{"formula": "orthorhombic lanthanum iron sulfide (La₂FeS₄)", "sg": "Pnma, orthorhombic", "xc": "r2SCAN+rVV10", "largest atomic magnetic moment [Bohr magnetons]": 3.24, "volume magnetization μ0M [T]": 0.00, "ferromagnetic stabilization energy relative to the lowest competing magnetic order [meV per magnetic atom]": -22}
{"formula": "K4CdAsP", "sg": "Cm", "xc": "r²SCAN", "volume [Å^3/atom]": 33.6}